Calculated properties

crystal & space group & method & reflectance at a wavelength of 450 nm [%] & reflectance at a wavelength of 550 nm [%] & reflectance at a wavelength of 633 nm [%] & reflectance at a wavelength of 650 nm [%] \\
\hline
cubic SnCuPdRh & F-43m & r2SCAN meta-GGA & 42 & 50 & 56 & 57 \\